According to DFT (r2SCAN), FePt4Ni4 (space group I4/mmm, No. 139) has a cell volume per atom of 13 Å^3/atom.